First-principles data

compound	space group	theory	result
Sc₅RuAg₄	P4/mmm	PET-OMat-S (machine-learned potential)	shear modulus (Hill average) 34.34 GPa; Young's modulus (Hill average) 91.11 GPa; elastic constant C11 128.3 GPa; elastic constant C12 68.42 GPa; elastic constant C13 71.48 GPa; elastic constant C33 110.6 GPa
Cu₂GaScO₄	P3̄m1	SevenNet-l3i5 (machine-learned potential)	shear modulus (Hill average) 47.21 GPa; Young's modulus (Hill average) 127.8 GPa; elastic constant C11 191.4 GPa; elastic constant C12 82.43 GPa; elastic constant C13 106.7 GPa; elastic constant C33 432.1 GPa
Co₂BC	P6̄m2	SevenNet-l3i5 (machine-learned potential)	shear modulus (Hill average) 118.1 GPa; Young's modulus (Hill average) 325.1 GPa; elastic constant C11 523.6 GPa; elastic constant C12 369.8 GPa; elastic constant C13 372.4 GPa; elastic constant C33 701.6 GPa
Ba₂SrCaS₄	Imma	PET-OMat-S+D3(BJ) (machine-learned potential)	shear modulus (Hill average) 30.30 GPa; Young's modulus (Hill average) 75.40 GPa; highest zone-centre vibration of the computed cell 253.5 cm⁻¹; energy relative to the P2/m order 0.085 meV/atom; Poisson's ratio (Hill average) 0.244; longitudinal speed of sound in a polycrystal 4.810 km/s
MgHg3STe3	Pmm2	PET-OMAD-S (machine-learned potential)	shear modulus (Hill average) 12.08 GPa; Young's modulus (Hill average) 33.05 GPa; Poisson's ratio (Hill average) 0.368; longitudinal speed of sound in a polycrystal 2.895 km/s; transverse speed of sound in a polycrystal 1.324 km/s; elastic Debye temperature 140.9 K
CoPt₆Ni	P4/mmm	PET-OMat-S (machine-learned potential)	shear modulus (Hill average) 78.36 GPa; Young's modulus (Hill average) 210.0 GPa; elastic constant C11 292.5 GPa; elastic constant C12 182.0 GPa; elastic constant C13 181.0 GPa; elastic constant C33 294.0 GPa
HfTiMoPd	P4mm	PET-OMat-S (machine-learned potential)	shear modulus (Hill average) 49.63 GPa; Young's modulus (Hill average) 134.4 GPa; elastic constant C11 224.9 GPa; elastic constant C12 136.1 GPa; elastic constant C13 104.8 GPa; elastic constant C33 240.8 GPa
ordered ZrI₂.₅Cl₀.₅	Amm2	rVV10	shear modulus (Hill average) 9.16 GPa; Young's modulus (Hill average) 22.97 GPa; Poisson's ratio (Hill average) 0.254